DFT results

Task: estimate the HSE06 result for a vanadium dopant on a B site in zinc-blende BN (charge +1, spin 1/2, about D2d symmetry, nucleus: B with 4 N at 1.56 to 1.57 Å, 3.62 Å from the atom with the most spin, mean of 4 alike).
Answer: ¹¹B nuclear quadrupole coupling eQV_zz/h -0.12 MHz and local spin population from Voronoi analysis 0.000 electrons

Task: estimate the r2SCAN+rVV10 result for the ligand transfer F* + AlCl(CH3)2 → CH3* + AlFCl(CH3), which hands CH3 to a top Sc atom (originally bonded to 5 F; already with 1 CH3 in place of as many F) on fivefold-coordinated site on ScF₃(100) (1.62 nm² cell) (remark: not checked against measurements).
Answer: pre-reaction adsorption energy, negative for a bound state -2.38 eV

Task: estimate the r2SCAN result for an O atom (bonded to 4 Zn at 1.92 to 2.03 Å) in a-GaZnO (Ga:Zn = 1:5) (defect-free, quenched sample 7) (remark: such values missed their lab check; a learned potential made the glass).
Answer: C_Q (e²qQ/h) of ¹⁷O -2.20 MHz and electric field gradient asymmetry parameter 0.66

Q: What does HSE06 give for Sn on Ge's site next to a vacancy of Si in zinc-blende SiGe (F-43m) (an ordered alloy, charge 0, spin 1, about C3v symmetry, nucleus: Si with 4 Ge at 2.39 to 2.41 Å, 2.4 Å from the atom with the most spin, mean of 6 alike) (remark: the ground state is unsure; probably depends on the cell's size; the isotropic part lacks core polarization)?
A: The ²⁹Si Fermi contact term is -3.50 MHz and the anisotropic part b of the silicon-29 hyperfine interaction (where A∥ = a + 2b) is -2.41 MHz.

Task: estimate the PBEsol result for a 2-atom Bi cluster on bare RuAl(110) (unreacted with the surface) (remark: the same calculation in r2SCAN+rVV10 missed its lab check).
Answer: energy change on going from the flat-lying to the heaped or upright form 3.40 eV

Task: estimate the rev-vdW-DF2 result for the reaction TiCpCl3* → TiCpCl2* + Cl* on Si-terminated C54-TiSi2(111) precovered with 8.8 Si per nm² (1.36 nm² cell).
Answer: length of the breaking Ti-Cl bond in the transition state 2.81 Å, ν‡ (magnitude of the imaginary frequency, fixed slab) 66 1/cm, Q_ads^TS (Bader, net) -0.36 e and ZPE(TS) − ZPE(reactant state) -0.01 eV

Task: estimate the HSE06 ΔSCF result for a C atom (bonded to 1 H at 1.10 Å and 3 Si at 1.86 to 1.87 Å; bonded to the added H; 1.0 Å into the 4H-SiC from the interface at the Si face (0001) of 4H-SiC) at a Si vacancy with added 2 H (charge 0; 3.0 Å into the 4H-SiC from the interface at the Si face (0001) of 4H-SiC) in a stack of SiO₂ on polar 4H-SiC surfaces (remark: atoms' shifts narrowly missed their lab check; one small model of the interface).
Answer: C 1s binding energy minus its average over interior sites of the 4H-SiC without the defect 0.34 eV

Task: estimate the HSE06 result for (Ca, Ge)-codoped w-GaN with Ca on 4.17% and Ge on 4.17% of cation sites (stress-free, one quasi-random Ga44Ca2Ge2N48 cell) (remark: this method missed its lab check).
Answer: theoretical VBM–CBM gap (counting any defect levels) 3.07 eV

Q: What does r2SCAN give for K migration by the vacancy mechanism in WSi2 (I4/mmm) (on Si's site, paired with a vacancy of Si) (remark: not checked against measurements; activation energies built on it missed their lab check)?
A: The Em in the (001) plane is 1.55 eV, the upper bound on the barrier to 3D long-range migration, Em is 2.45 eV and the peak energy of the highest impurity–vacancy exchange step, measured from the most strongly bound impurity–vacancy pair is 0.30 eV.

Q: What does r2SCAN give for cubic intermetallic PtAl₂ (Fm3̄m) (fluorite-type structure, in uniaxial strain normal to (110), lateral lattice held) (remark: past the first instability in r2SCAN)?
A: The stored elastic energy at 18% elongation is 287.9 meV atom⁻¹, the stored elastic energy at 21% elongation is 369.5 meV atom⁻¹, the stored elastic energy at 24% elongation is 452.7 meV atom⁻¹ and the stored elastic energy at 27% elongation is 534.9 meV atom⁻¹.

Q: What does r2SCAN+rVV10 give for the band of the rock of CH3 bonded to Si (mixed with the motion of the slab's own bonds; the higher in wavenumber of 2 such; 10 modes per cell) on amorphous SiO2 with 4.1 Si-CH3 per nm² (1.5 nm² cell) (remark: such values missed their lab check in r2SCAN+rVV10; one small patch, and a learned potential made the glass; less sure, as it couples to atoms that were held)?
A: The harmonic vibrational frequency of the band's lowest mode is 794 1/cm, the ν̃_harm of the band's highest-wavenumber component is 867 1/cm, the harmonic infrared absorption frequency for surface-normal polarisation is 841 1/cm and the harmonic wavenumber for an electric field parallel to the surface is 813 1/cm.

Task: estimate the ωB97M-V//ωB97X-D3(BJ) result for the reactant complex of the gas-phase ligand exchange BBr(CH2CH3)2 + Zn(C2H5)2 → B(CH2CH3)3 + Zn(C2H5)Br (singlet) (remark: not checked against measurements).
Answer: 298 K enthalpy referenced to the isolated reactants -24.3 kJ/mol

Q: What does r2SCAN give for dissolved Ir in tetragonal niobium nitride Nb₄N₃ (I4/mmm) (rich limits set by the pure elements or spontaneous vacancies, ignoring other compounds) (remark: this method missed its lab check; this route is in doubt)?
A: The Nb-rich equilibrium activation enthalpy of diffusion via V_Nb, with its most stable site as the zero of energy is 4.72 eV and the activation energy for Nb-vacancy-mediated diffusion at equilibrium under N-rich conditions, referenced to the most stable site is 3.09 eV.

Task: estimate the r2SCAN on HSE06 geometries result for a N dopant on an O site adjacent to an Y dopant on a Hf site (N_O–Y_Hf) in m-HfO₂ (charge +3, spin 1/2, on the O site with 3 Hf at a mean 2.08 Å, about C1 symmetry, nucleus: N with 2 O at 1.34 to 1.36 Å, 2 Hf at 2.47 to 2.58 Å and 1 Y at 2.95 Å, part of the defect and with the most spin) (remark: in a test radical the isotropic part was over 25% off the all-electron value).
Answer: ¹⁴N Fermi contact hyperfine constant 59.3 MHz and axial part b of the ¹⁴N hyperfine interaction (A∥ = a_iso + 2b) 41.2 MHz

Task: estimate the PBEsol on HSE06 geometries result for a Mg dopant on a Ga site adjacent to an O dopant on a P site (Mg_Ga–O_P) in zinc-blende GaP (charge -1, spin 1/2, about Cs symmetry, nucleus: Ga with 3 P at 2.36 to 2.38 Å, with the most spin).
Answer: local spin population from Voronoi analysis 0.344 electrons

Q: What does rev-vdW-DF2 give for one zirconium atom incorporated on the niobium sublattice of NbSi₂ at 4.1 Å below the silicon-terminated (101̄2) face (remark: this method missed its lab check on pure metals)?
A: The formation energy of substitutional Zr on the Nb site (referenced to the elemental solids) is 0.13 eV.

Q: What does HSE06+rVV10 on r2SCAN+rVV10 geometries give for Ta adatom on freestanding pristine h-BN monolayer, biaxially stretched by 4% (remark: not checked against measurements; assumes that the spin changes freely)?
A: The permeation barrier across the sheet, referenced to the landing site is 3.01 eV.

Task: estimate the HISS + one-dimensional multiphonon theory with HSE06 coupling result for an Al dopant on a Si site adjacent to the H interstitial (Al_Si–Hᵢ) in β-Si₃N₄ (P6₃/m) (net spin 1 μB at charge -1 and 0 μB at charge -2) (remark: one charge is never the lowest (negative U); it has rearranged away from the named sites; the pair isn't bound at some charges; one vibration describes it poorly; depends on where the coupling is taken; such values missed their lab check badly, and real capture can be far faster).
Answer: σn(T = 300 K) for direct multiphonon capture of an electron at a defect of charge -1 5e-21 cm²

Task: estimate the HSE06 result for an O dopant on a C site adjacent to a Sc dopant on a Si site (O_C–Sc_Si) in 4H-SiC (P6₃mc) (4H polytype, charge 0, spin 1/2, on the hexagonal site of C and the quasi-cubic site of Si, about C1 symmetry, nucleus: Si with 4 C at 1.87 to 1.89 Å, 2.92 Å from the atom with the most spin) (remark: the isotropic part lacks core polarization).
Answer: ²⁹Si principal hyperfine coupling constant (smallest in magnitude) -44.7 MHz, ²⁹Si principal hyperfine coupling constant (intermediate in magnitude) -45.9 MHz and largest-magnitude principal value of the ²⁹Si hyperfine tensor -55.3 MHz

Q: What does HSE06 give for a Se dopant on an O site (Se_O) in zircon (ZrSiO₄) (remark: a charge may not be stable; the host's gap may be too narrow)?
A: The ε(4+/3+) − Ev is 2.08 eV, the Ec − ε(4+/3+) is 4.38 eV, the ε(3+/2+) − Ev is 2.14 eV and the Ec − ε(3+/2+) is 4.32 eV.

Task: estimate the r2SCAN+rVV10//rev-vdW-DF2 result for the elementary step SiHCl₃* → SiHCl₂* + Cl* on CoSi(100) (Co/Si termination) precovered with 1.9 ethylcyclopentadienyl (EtCp) per nm² (1.56 nm² cell) (remark: the same calculation in rev-vdW-DF2 missed its lab check on clean surfaces' barriers; it may split as it lands; DFT didn't follow the whole path; the slab's lower magnetic state isn't used).
Answer: transition-state energy relative to the adsorbed reactant 0.25 eV

Task: estimate the RPBE//r2SCAN+rVV10 result for the reaction Cl(g) → Cl(surface) on Pd(111) slab, initially bare, with Cl surface coverage of 3.8 atoms per square nanometre (0.79 nm² cell) (remark: r2SCAN+rVV10 missed its lab check; its electronic state is in doubt; r2SCAN+rVV10's magnetism here may be an artefact).
Answer: average reaction energy from zero to this coverage -2.57 eV

Task: estimate the HSE06-D3(BJ) on r2SCAN+rVV10 geometries result for a parallel bilayer of CdI2-type ZnCl2 on PtS2 midway between AbC AbC and AbC BcA stacking (sites lettered from the bottom, anions in capitals, strained to a common lattice) (remark: not checked against measurements; sensitive to the layer spacing, which this method didn't relax).
Answer: ΔE_stack vs. AbC AbC 17.97 meV per unit cell

Q: What does rev-vdW-DF2//r2SCAN+rVV10 give for the reaction O-H* + Si2Cl6 → O-Si(SiCl3)Cl2* + HCl (first ligand exchange; SiCl3 = trichlorosilyl) on TiN(111), with a full layer of O in the places of the next N, and H on one O in three (0.93 nm² cell) (remark: r2SCAN+rVV10 missed its lab check on barriers)?
A: The activation barrier relative to the adsorbed state is 0.96 eV, the ΔETS with reactants at infinite separation as reference is 0.36 eV, the Ea,rev (from adsorbed products) is 1.10 eV and the overall reaction barrier, maximum energy rise from any state to a subsequent state, including product desorption is 0.96 eV.